Relaxed structures from a DFT study of Rh(MeCp)(chd) adsorbed on Rh(211) precovered with 7.9 NH per nm²

They can include metastable forms and reference structures, such as a clean host or a free molecule. Learned potentials proposed many of the starting structures, and made any amorphous part.

A slab (H14N14Rh120), relaxed in rev-vdW-DF2 with the first 60 atoms held:
148
Lattice="13.4753 0 0 -2.6951 13.2031 0 0 0 25" pbc="T T F"
Rh 6.738 0 6
Rh -0.27 1.32 6
Rh 6.199 2.641 6
Rh -0.808 3.961 6
Rh 5.66 5.281 6
Rh -1.347 6.601 6
Rh 5.121 7.922 6
Rh -1.887 9.242 6
Rh 4.582 10.562 6
Rh -2.426 11.883 6
Rh 2.156 0.44 6.778
Rh 8.624 1.76 6.778
Rh 1.617 3.081 6.778
Rh 8.085 4.401 6.778
Rh 1.078 5.721 6.778
Rh 7.546 7.042 6.778
Rh 0.539 8.362 6.778
Rh 7.007 9.682 6.778
Rh 0 11.002 6.778
Rh 6.468 12.323 6.778
Rh 11.05 0.88 7.556
Rh 4.043 2.2 7.556
Rh 10.511 3.521 7.556
Rh 3.504 4.841 7.556
Rh 9.972 6.161 7.556
Rh 2.965 7.482 7.556
Rh 9.433 8.802 7.556
Rh 2.426 10.122 7.556
Rh 8.894 11.443 7.556
Rh 1.887 12.763 7.556
Rh 0 0 8.334
Rh 6.468 1.32 8.334
Rh -0.539 2.641 8.334
Rh 5.929 3.961 8.334
Rh -1.078 5.281 8.334
Rh 5.39 6.601 8.334
Rh -1.617 7.922 8.334
Rh 4.851 9.242 8.334
Rh -2.156 10.562 8.334
Rh 4.312 11.883 8.334
Rh 8.894 0.44 9.112
Rh 1.887 1.76 9.112
Rh 8.355 3.081 9.112
Rh 1.347 4.401 9.112
Rh 7.816 5.721 9.112
Rh 0.808 7.042 9.112
Rh 7.277 8.362 9.112
Rh 0.27 9.682 9.112
Rh 6.738 11.002 9.112
Rh -0.269 12.323 9.112
Rh 4.312 0.88 9.89
Rh 10.78 2.2 9.89
Rh 3.773 3.521 9.89
Rh 10.241 4.841 9.89
Rh 3.234 6.161 9.89
Rh 9.702 7.482 9.89
Rh 2.695 8.802 9.89
Rh 9.163 10.122 9.89
Rh 2.156 11.443 9.89
Rh 8.624 12.763 9.89
Rh 6.738 0.002 10.629
Rh 12.652 3.958 10.644
Rh 5.644 5.277 10.636
Rh -1.887 9.237 10.624
Rh 13.19 1.323 10.676
Rh 6.187 2.644 10.668
Rh 12.111 6.598 10.671
Rh 5.101 7.916 10.677
Rh 4.572 10.565 10.669
Rh 11.042 11.884 10.663
Rh 2.157 0.446 11.388
Rh 8.604 1.766 11.425
Rh 8.066 4.404 11.433
Rh 1.052 5.719 11.433
Rh 7.516 7.037 11.415
Rh 0.523 8.357 11.43
Rh 7.003 9.682 11.39
Rh -0.021 11.003 11.406
Rh 1.59 3.058 11.459
Rh 6.452 12.304 11.454
Rh 9.985 6.159 12.149
Rh 11.058 0.877 12.18
Rh 4.043 2.206 12.171
Rh 10.478 3.521 12.164
Rh 3.481 4.832 12.152
Rh 2.961 7.484 12.19
Rh 9.404 8.799 12.175
Rh 2.442 10.12 12.16
Rh 8.896 11.447 12.176
Rh 1.86 12.767 12.176
Rh 6.495 1.332 13.029
Rh -1.601 7.92 13.033
Rh -2.136 10.52 12.999
Rh 4.302 11.918 13.021
Rh 12.881 2.667 13.076
Rh 5.911 3.954 13.076
Rh 12.379 5.294 13.091
Rh 5.366 6.558 13.057
Rh 4.782 9.221 13.069
Rh 10.719 13.188 13.059
Rh 8.922 0.458 13.722
Rh 1.354 4.393 13.749
Rh 7.869 5.767 13.718
Rh 0.297 9.739 13.727
Rh -0.284 12.321 13.749
Rh 8.281 3.09 13.793
Rh 0.776 7.038 13.765
Rh 7.268 8.352 13.752
Rh 1.844 1.746 13.884
Rh 6.678 10.973 13.918
Rh 4.39 0.884 14.535
Rh 9.747 7.533 14.55
Rh 9.238 10.115 14.528
Rh 2.191 11.497 14.543
N 12.153 3.887 14.578
N 5.178 5.178 14.573
Rh 2.65 8.839 14.606
N 11.019 9.123 14.597
Rh 8.621 12.763 14.589
N 3.468 13.081 14.601
N 1.012 0.125 14.683
Rh 10.768 2.26 14.714
Rh 3.821 3.549 14.712
Rh 10.241 4.864 14.728
Rh 3.254 6.161 14.703
N 5.859 9.338 14.691
H 6.773 0 15.418
N 9.931 0.654 15.432
H -0.718 3.993 15.402
H 5.78 5.312 15.394
N 8.831 6.069 15.43
N 1.82 7.274 15.428
H -1.846 9.256 15.412
N 1.282 10.032 15.438
N 3.059 1.916 15.477
N 9.254 3.309 15.487
N 2.307 4.59 15.483
N 7.925 11.157 15.496
H 0.657 0.027 15.644
H 5.505 9.221 15.65
H 9.529 0.565 16.374
H 2.674 1.792 16.421
H 8.849 3.227 16.429
H 1.916 4.513 16.431
H 8.429 6.017 16.372
H 1.422 7.183 16.371
H 0.882 9.985 16.382
H 7.567 11.039 16.452

A slab (H14N14Rh120), relaxed in rev-vdW-DF2 with the first 60 atoms held:
148
Lattice="13.4753 0 0 -2.6951 13.2031 0 0 0 25" pbc="T T F"
Rh 6.738 0 6
Rh -0.27 1.32 6
Rh 6.199 2.641 6
Rh -0.808 3.961 6
Rh 5.66 5.281 6
Rh -1.347 6.601 6
Rh 5.121 7.922 6
Rh -1.887 9.242 6
Rh 4.582 10.562 6
Rh -2.426 11.883 6
Rh 2.156 0.44 6.778
Rh 8.624 1.76 6.778
Rh 1.617 3.081 6.778
Rh 8.085 4.401 6.778
Rh 1.078 5.721 6.778
Rh 7.546 7.042 6.778
Rh 0.539 8.362 6.778
Rh 7.007 9.682 6.778
Rh 0 11.002 6.778
Rh 6.468 12.323 6.778
Rh 11.05 0.88 7.556
Rh 4.043 2.2 7.556
Rh 10.511 3.521 7.556
Rh 3.504 4.841 7.556
Rh 9.972 6.161 7.556
Rh 2.965 7.482 7.556
Rh 9.433 8.802 7.556
Rh 2.426 10.122 7.556
Rh 8.894 11.443 7.556
Rh 1.887 12.763 7.556
Rh 0 0 8.334
Rh 6.468 1.32 8.334
Rh -0.539 2.641 8.334
Rh 5.929 3.961 8.334
Rh -1.078 5.281 8.334
Rh 5.39 6.601 8.334
Rh -1.617 7.922 8.334
Rh 4.851 9.242 8.334
Rh -2.156 10.562 8.334
Rh 4.312 11.883 8.334
Rh 8.894 0.44 9.112
Rh 1.887 1.76 9.112
Rh 8.355 3.081 9.112
Rh 1.347 4.401 9.112
Rh 7.816 5.721 9.112
Rh 0.808 7.042 9.112
Rh 7.277 8.362 9.112
Rh 0.27 9.682 9.112
Rh 6.738 11.002 9.112
Rh -0.269 12.323 9.112
Rh 4.312 0.88 9.89
Rh 10.78 2.2 9.89
Rh 3.773 3.521 9.89
Rh 10.241 4.841 9.89
Rh 3.234 6.161 9.89
Rh 9.702 7.482 9.89
Rh 2.695 8.802 9.89
Rh 9.163 10.122 9.89
Rh 2.156 11.443 9.89
Rh 8.624 12.763 9.89
Rh 12.658 3.963 10.644
Rh 5.132 7.929 10.623
Rh 11.569 9.231 10.641
Rh -2.416 11.88 10.65
Rh 4.036 13.196 10.644
Rh 13.193 1.328 10.67
Rh 6.187 2.637 10.669
Rh 5.643 5.285 10.664
Rh 12.106 6.599 10.68
Rh 4.562 10.561 10.674
Rh 2.148 0.444 11.39
Rh 8.594 1.759 11.413
Rh 8.075 4.402 11.391
Rh 1.06 5.714 11.404
Rh 7.523 7.022 11.426
Rh 0.521 8.365 11.408
Rh 6.989 9.686 11.408
Rh -0.03 10.996 11.416
Rh 6.445 12.318 11.439
Rh 1.593 3.057 11.459
Rh 2.403 10.124 12.146
Rh 11.057 0.871 12.167
Rh 4.035 2.207 12.182
Rh 10.473 3.524 12.189
Rh 3.515 4.824 12.166
Rh 9.933 6.151 12.177
Rh 2.948 7.481 12.168
Rh 9.417 8.797 12.173
Rh 8.902 11.458 12.175
Rh 1.844 12.759 12.184
Rh 6.48 1.272 13.007
Rh 12.913 2.671 13.006
Rh 5.377 6.641 13.001
Rh -2.146 10.519 12.994
Rh 5.855 3.949 13.066
Rh 4.838 9.214 13.126
Rh 4.273 11.903 13.145
Rh 10.705 13.19 13.06
Rh 12.395 5.249 13.151
Rh 11.833 7.937 13.152
Rh 8.933 0.521 13.75
Rh 1.394 4.4 13.747
Rh 0.882 7.065 13.73
Rh 7.312 8.339 13.68
Rh -0.324 12.312 13.744
Rh 8.299 3.076 13.754
Rh 0.32 9.741 13.751
Rh 1.801 1.737 13.947
Rh 7.732 5.737 13.936
Rh 6.846 11.008 13.851
Rh 4.339 0.902 14.519
Rh 10.798 2.243 14.542
Rh 3.256 6.199 14.535
N -0.847 6.702 14.476
Rh 9.214 10.113 14.53
N 5.048 10.656 14.455
Rh 3.733 3.536 14.612
Rh 10.188 4.814 14.595
Rh 9.63 7.526 14.601
N 4.492 7.791 14.648
Rh 2.647 8.765 14.607
Rh 2.08 11.493 14.619
Rh 8.587 12.789 14.636
N 0.974 0.099 14.7
N 11.997 3.836 14.686
N 6.913 4.089 14.7
N 10.954 9.116 14.678
N 3.373 13.092 14.673
H -1.21 6.621 15.439
H 4.679 10.557 15.413
H 6.686 0.053 15.477
N 9.921 0.777 15.475
N 3.041 1.934 15.529
H 12.631 3.932 15.488
N 2.371 4.728 15.456
N 8.928 5.975 15.546
H 5.122 7.882 15.456
H -1.889 9.271 15.474
N 1.3 9.906 15.477
N 7.918 11.152 15.543
H 6.56 3.967 15.658
H -2.088 13.177 15.653
H 9.51 0.745 16.415
H 1.963 4.679 16.397
H 0.896 9.822 16.416
H 2.685 1.809 16.484
H 8.556 5.869 16.497
H 7.522 11.043 16.486

A slab (H14N14Rh120), relaxed in rev-vdW-DF2 with the first 60 atoms held:
148
Lattice="13.4753 0 0 -2.6951 13.2031 0 0 0 25" pbc="T T F"
Rh 6.738 0 6
Rh -0.27 1.32 6
Rh 6.199 2.641 6
Rh -0.808 3.961 6
Rh 5.66 5.281 6
Rh -1.347 6.601 6
Rh 5.121 7.922 6
Rh -1.887 9.242 6
Rh 4.582 10.562 6
Rh -2.426 11.883 6
Rh 2.156 0.44 6.778
Rh 8.624 1.76 6.778
Rh 1.617 3.081 6.778
Rh 8.085 4.401 6.778
Rh 1.078 5.721 6.778
Rh 7.546 7.042 6.778
Rh 0.539 8.362 6.778
Rh 7.007 9.682 6.778
Rh 0 11.002 6.778
Rh 6.468 12.323 6.778
Rh 11.05 0.88 7.556
Rh 4.043 2.2 7.556
Rh 10.511 3.521 7.556
Rh 3.504 4.841 7.556
Rh 9.972 6.161 7.556
Rh 2.965 7.482 7.556
Rh 9.433 8.802 7.556
Rh 2.426 10.122 7.556
Rh 8.894 11.443 7.556
Rh 1.887 12.763 7.556
Rh 0 0 8.334
Rh 6.468 1.32 8.334
Rh -0.539 2.641 8.334
Rh 5.929 3.961 8.334
Rh -1.078 5.281 8.334
Rh 5.39 6.601 8.334
Rh -1.617 7.922 8.334
Rh 4.851 9.242 8.334
Rh -2.156 10.562 8.334
Rh 4.312 11.883 8.334
Rh 8.894 0.44 9.112
Rh 1.887 1.76 9.112
Rh 8.355 3.081 9.112
Rh 1.347 4.401 9.112
Rh 7.816 5.721 9.112
Rh 0.808 7.042 9.112
Rh 7.277 8.362 9.112
Rh 0.27 9.682 9.112
Rh 6.738 11.002 9.112
Rh -0.269 12.323 9.112
Rh 4.312 0.88 9.89
Rh 10.78 2.2 9.89
Rh 3.773 3.521 9.89
Rh 10.241 4.841 9.89
Rh 3.234 6.161 9.89
Rh 9.702 7.482 9.89
Rh 2.695 8.802 9.89
Rh 9.163 10.122 9.89
Rh 2.156 11.443 9.89
Rh 8.624 12.763 9.89
Rh 6.733 0.003 10.643
Rh -0.792 3.965 10.616
Rh 11.586 9.239 10.626
Rh 13.191 1.323 10.664
Rh 6.179 2.641 10.684
Rh 5.642 5.273 10.654
Rh 12.114 6.601 10.661
Rh 5.099 7.913 10.681
Rh 4.569 10.568 10.672
Rh 11.038 11.882 10.664
Rh 2.15 0.439 11.387
Rh 8.611 1.758 11.406
Rh 8.074 4.411 11.413
Rh 1.057 5.723 11.428
Rh 7.508 7.035 11.426
Rh 0.519 8.358 11.431
Rh 6.999 9.683 11.39
Rh -0.027 11.002 11.406
Rh 1.596 3.058 11.452
Rh 6.445 12.3 11.462
Rh 9.99 6.17 12.14
Rh 11.066 0.871 12.167
Rh 4.007 2.195 12.18
Rh 10.494 3.526 12.167
Rh 3.482 4.832 12.154
Rh 2.955 7.486 12.191
Rh 9.394 8.793 12.181
Rh 2.434 10.117 12.159
Rh 8.887 11.446 12.183
Rh 1.856 12.764 12.18
Rh 12.912 2.675 13.004
Rh -1.071 5.29 13.043
Rh 11.855 7.917 13.039
Rh 11.323 10.511 13
Rh 4.298 11.923 13.021
Rh 6.488 1.309 13.134
Rh 5.361 6.565 13.067
Rh 4.771 9.226 13.071
Rh 10.709 13.183 13.054
Rh 5.88 3.968 13.17
Rh 8.956 0.454 13.745
Rh 1.328 4.397 13.737
Rh 7.893 5.79 13.75
Rh 0.278 9.73 13.726
Rh -0.31 12.307 13.748
Rh 8.445 3.134 13.751
Rh 0.762 7.041 13.754
Rh 7.253 8.356 13.757
Rh 1.819 1.742 13.884
Rh 6.667 10.981 13.935
N 6.717 2.74 14.486
Rh 9.217 10.124 14.534
Rh 2.17 11.463 14.531
Rh 4.306 0.823 14.558
Rh 10.813 2.269 14.552
N 12.076 3.877 14.601
Rh 10.276 4.858 14.574
N 5.102 5.245 14.62
Rh 9.729 7.519 14.575
Rh 2.63 8.829 14.613
N 10.991 9.117 14.612
Rh 8.6 12.785 14.603
N 3.418 13.031 14.648
N 0.988 0.117 14.683
Rh 3.734 3.563 14.746
Rh 3.207 6.153 14.723
N 5.845 9.344 14.696
H -0.781 3.98 15.413
H 5.706 5.373 15.442
N 8.905 5.965 15.449
N 1.775 7.279 15.434
H -1.87 9.266 15.421
N 1.254 10.014 15.443
N 9.94 0.779 15.452
N 3.017 1.903 15.503
H 6.366 2.638 15.45
N 2.223 4.594 15.502
N 7.914 11.176 15.512
H 4.035 13.135 15.463
H 0.632 0.014 15.644
H 5.492 9.222 15.654
H 9.539 0.723 16.396
H 2.586 1.779 16.427
H 1.821 4.529 16.447
H 8.552 5.899 16.41
H 1.37 7.197 16.374
H 0.848 9.969 16.385
H 7.563 11.055 16.47

A slab (H14N14Rh120), relaxed in rev-vdW-DF2 with the first 60 atoms held:
148
Lattice="13.4753 0 0 -2.6951 13.2031 0 0 0 25" pbc="T T F"
Rh 6.738 0 6
Rh -0.27 1.32 6
Rh 6.199 2.641 6
Rh -0.808 3.961 6
Rh 5.66 5.281 6
Rh -1.347 6.601 6
Rh 5.121 7.922 6
Rh -1.887 9.242 6
Rh 4.582 10.562 6
Rh -2.426 11.883 6
Rh 2.156 0.44 6.778
Rh 8.624 1.76 6.778
Rh 1.617 3.081 6.778
Rh 8.085 4.401 6.778
Rh 1.078 5.721 6.778
Rh 7.546 7.042 6.778
Rh 0.539 8.362 6.778
Rh 7.007 9.682 6.778
Rh 0 11.002 6.778
Rh 6.468 12.323 6.778
Rh 11.05 0.88 7.556
Rh 4.043 2.2 7.556
Rh 10.511 3.521 7.556
Rh 3.504 4.841 7.556
Rh 9.972 6.161 7.556
Rh 2.965 7.482 7.556
Rh 9.433 8.802 7.556
Rh 2.426 10.122 7.556
Rh 8.894 11.443 7.556
Rh 1.887 12.763 7.556
Rh 0 0 8.334
Rh 6.468 1.32 8.334
Rh -0.539 2.641 8.334
Rh 5.929 3.961 8.334
Rh -1.078 5.281 8.334
Rh 5.39 6.601 8.334
Rh -1.617 7.922 8.334
Rh 4.851 9.242 8.334
Rh -2.156 10.562 8.334
Rh 4.312 11.883 8.334
Rh 8.894 0.44 9.112
Rh 1.887 1.76 9.112
Rh 8.355 3.081 9.112
Rh 1.347 4.401 9.112
Rh 7.816 5.721 9.112
Rh 0.808 7.042 9.112
Rh 7.277 8.362 9.112
Rh 0.27 9.682 9.112
Rh 6.738 11.002 9.112
Rh -0.269 12.323 9.112
Rh 4.312 0.88 9.89
Rh 10.78 2.2 9.89
Rh 3.773 3.521 9.89
Rh 10.241 4.841 9.89
Rh 3.234 6.161 9.89
Rh 9.702 7.482 9.89
Rh 2.695 8.802 9.89
Rh 9.163 10.122 9.89
Rh 2.156 11.443 9.89
Rh 8.624 12.763 9.89
Rh 6.725 0 10.637
Rh 5.659 5.279 10.628
Rh 12.115 6.602 10.637
Rh 11.049 11.881 10.628
Rh 13.197 1.314 10.669
Rh 6.191 2.635 10.668
Rh 12.645 3.955 10.678
Rh 5.112 7.915 10.67
Rh 11.581 9.236 10.669
Rh 4.56 10.557 10.678
Rh 8.602 1.753 11.433
Rh 1.617 3.079 11.39
Rh 8.073 4.393 11.428
Rh 1.046 5.708 11.411
Rh 0.517 8.354 11.433
Rh 7.007 9.681 11.39
Rh -0.012 10.995 11.428
Rh 6.436 12.309 11.412
Rh 2.134 0.455 11.452
Rh 7.524 7.057 11.452
Rh 9.951 6.161 12.148
Rh 1.866 12.762 12.148
Rh 11.062 0.887 12.161
Rh 4.054 2.2 12.171
Rh 10.507 3.513 12.189
Rh 3.471 4.83 12.177
Rh 2.977 7.488 12.161
Rh 9.444 8.802 12.172
Rh 2.422 10.115 12.189
Rh 8.861 11.432 12.177
Rh 5.961 3.96 13.026
Rh 5.392 6.564 13.014
Rh -2.125 10.562 13.027
Rh 10.782 13.165 13.015
Rh 6.454 1.322 13.079
Rh 12.863 2.628 13.071
Rh 12.357 5.309 13.059
Rh 11.843 7.923 13.079
Rh 4.777 9.23 13.07
Rh 4.271 11.911 13.059
Rh 8.944 0.398 13.725
Rh 7.823 5.732 13.748
Rh 0.859 6.999 13.724
Rh -0.262 12.333 13.749
Rh 8.322 3.071 13.762
Rh 1.332 4.395 13.755
Rh 0.236 9.673 13.761
Rh 6.722 10.998 13.757
Rh 1.839 1.759 13.884
Rh 7.229 8.36 13.883
Rh 3.849 3.55 14.533
Rh 3.288 6.125 14.543
Rh 9.238 10.153 14.534
Rh 8.678 12.728 14.542
Rh 10.75 2.151 14.608
N 5.082 5.173 14.602
N 11.641 6.507 14.574
Rh 2.665 8.752 14.608
N 10.47 11.776 14.603
N 3.557 13.111 14.575
Rh 4.369 0.874 14.706
N 0.44 2.92 14.687
Rh 10.26 4.849 14.704
Rh 9.757 7.477 14.706
N 5.829 9.521 14.687
Rh 2.175 11.45 14.704
H 6.854 0.018 15.4
N 9.963 0.515 15.439
N 9.372 3.265 15.427
H 5.698 5.302 15.414
H -1.233 6.616 15.399
N 1.878 7.116 15.438
N 1.286 9.867 15.427
H -2.389 11.904 15.415
N 3.03 2.079 15.474
N 8.772 5.926 15.482
N 8.418 8.681 15.473
N 0.688 12.526 15.482
H 0.084 2.881 15.652
H 5.472 9.48 15.651
H 9.575 0.403 16.383
H 2.635 2.044 16.421
H 8.973 3.196 16.372
H 8.379 5.846 16.43
H 1.491 7.004 16.382
H 8.023 8.646 16.42
H 0.886 9.798 16.371
H 0.296 12.448 16.43

A slab (C12H29N14Rh121), relaxed in rev-vdW-DF2 with the first 60 atoms held:
176
Lattice="13.4753 0 0 -2.6951 13.2031 0 0 0 27.5" pbc="T T F"
Rh 6.738 0 6
Rh -0.27 1.32 6
Rh 6.199 2.641 6
Rh -0.808 3.961 6
Rh 5.66 5.281 6
Rh -1.347 6.601 6
Rh 5.121 7.922 6
Rh -1.887 9.242 6
Rh 4.582 10.562 6
Rh -2.426 11.883 6
Rh 2.156 0.44 6.778
Rh 8.624 1.76 6.778
Rh 1.617 3.081 6.778
Rh 8.085 4.401 6.778
Rh 1.078 5.721 6.778
Rh 7.546 7.042 6.778
Rh 0.539 8.362 6.778
Rh 7.007 9.682 6.778
Rh 0 11.002 6.778
Rh 6.468 12.323 6.778
Rh 11.05 0.88 7.556
Rh 4.043 2.2 7.556
Rh 10.511 3.521 7.556
Rh 3.504 4.841 7.556
Rh 9.972 6.161 7.556
Rh 2.965 7.482 7.556
Rh 9.433 8.802 7.556
Rh 2.426 10.122 7.556
Rh 8.894 11.443 7.556
Rh 1.887 12.763 7.556
Rh 0 0 8.334
Rh 6.468 1.32 8.334
Rh -0.539 2.641 8.334
Rh 5.929 3.961 8.334
Rh -1.078 5.281 8.334
Rh 5.39 6.601 8.334
Rh -1.617 7.922 8.334
Rh 4.851 9.242 8.334
Rh -2.156 10.562 8.334
Rh 4.312 11.883 8.334
Rh 8.894 0.44 9.112
Rh 1.887 1.76 9.112
Rh 8.355 3.081 9.112
Rh 1.347 4.401 9.112
Rh 7.816 5.721 9.112
Rh 0.808 7.042 9.112
Rh 7.277 8.362 9.112
Rh 0.27 9.682 9.112
Rh 6.738 11.002 9.112
Rh -0.269 12.323 9.112
Rh 4.312 0.88 9.89
Rh 10.78 2.2 9.89
Rh 3.773 3.521 9.89
Rh 10.241 4.841 9.89
Rh 3.234 6.161 9.89
Rh 9.702 7.482 9.89
Rh 2.695 8.802 9.89
Rh 9.163 10.122 9.89
Rh 2.156 11.443 9.89
Rh 8.624 12.763 9.89
Rh 6.739 0.002 10.627
Rh 12.651 3.959 10.645
Rh 5.643 5.277 10.637
Rh 11.588 9.237 10.626
Rh 13.19 1.323 10.678
Rh 6.188 2.645 10.666
Rh 12.111 6.598 10.672
Rh 5.1 7.916 10.678
Rh 4.573 10.565 10.669
Rh 11.042 11.883 10.664
Rh 2.157 0.446 11.385
Rh 8.606 1.767 11.423
Rh 8.065 4.405 11.434
Rh 1.051 5.719 11.434
Rh 7.515 7.038 11.416
Rh 0.523 8.357 11.431
Rh 7.003 9.682 11.391
Rh -0.021 11.001 11.405
Rh 1.59 3.06 11.457
Rh 6.454 12.303 11.452
Rh 9.985 6.16 12.15
Rh 11.059 0.877 12.18
Rh 4.046 2.207 12.168
Rh 10.478 3.523 12.163
Rh 3.48 4.831 12.153
Rh 2.96 7.482 12.192
Rh 9.405 8.8 12.178
Rh 2.442 10.118 12.159
Rh 8.897 11.447 12.177
Rh 1.862 12.766 12.173
Rh 6.498 1.333 13.022
Rh -1.602 7.92 13.035
Rh -2.135 10.52 13.006
Rh 4.304 11.917 13.019
Rh 12.881 2.669 13.081
Rh 5.907 3.953 13.08
Rh 12.378 5.295 13.094
Rh 5.363 6.557 13.06
Rh 4.782 9.22 13.07
Rh 10.716 13.19 13.064
Rh 8.92 0.457 13.716
Rh 7.867 5.768 13.718
Rh 0.298 9.739 13.733
Rh -0.279 12.325 13.741
Rh 8.276 3.091 13.793
Rh 1.353 4.393 13.752
Rh 0.776 7.038 13.767
Rh 7.268 8.352 13.753
Rh 1.86 1.752 13.87
Rh 6.679 10.971 13.923
Rh 4.4 0.883 14.526
Rh 9.238 10.117 14.533
Rh 2.195 11.491 14.538
N 12.147 3.893 14.581
N 5.175 5.177 14.576
Rh 9.744 7.533 14.552
Rh 2.65 8.834 14.609
N 11.02 9.119 14.604
Rh 8.616 12.764 14.591
N 3.473 13.074 14.601
N 1.023 0.141 14.669
Rh 10.758 2.262 14.702
Rh 3.82 3.546 14.729
Rh 10.237 4.865 14.729
Rh 3.25 6.153 14.711
N 5.858 9.337 14.693
N 9.918 0.656 15.429
H -0.737 4.005 15.414
H 5.779 5.313 15.395
N 8.827 6.069 15.431
N 1.817 7.271 15.432
H -1.841 9.232 15.421
N 1.289 10.031 15.44
H 4.086 13.198 15.416
N 3.068 1.898 15.475
N 9.248 3.31 15.487
N 2.299 4.586 15.491
N 7.925 11.158 15.503
H 0.733 0.07 15.661
H 5.505 9.219 15.652
H 9.504 0.575 16.367
H 2.672 1.706 16.407
H 0.478 2.327 16.375
H 8.85 3.222 16.431
H 1.899 4.51 16.436
H 8.424 6.016 16.373
H 1.416 7.183 16.374
H 0.884 10.004 16.386
H -1.28 11.327 16.361
H 7.558 11.046 16.458
H 11.943 0.921 17.088
H 0.855 12.78 17.123
C 0.267 2.142 17.434
C -1.046 11.621 17.387
H 9.91 10.481 17.588
C 12.61 1.361 17.835
C 0.073 12.411 17.789
H 2.124 2.91 18.245
Rh 0.915 0.354 18.384
C 1.142 2.5 18.515
C -1.831 11.321 18.543
C 10.412 10.472 18.569
H 10.663 9.423 18.802
C 12.558 1.081 19.238
C 0.018 12.559 19.219
H 9.701 10.818 19.334
H 11.848 0.309 19.556
H 0.295 4.075 19.72
C -1.146 11.887 19.684
C 0.578 3.01 19.827
H 0.74 13.09 19.834
C 12.842 2.163 20.26
H 11.943 2.796 20.387
H 1.366 2.978 20.595
H -1.473 11.809 20.719
H 13.028 1.695 21.239
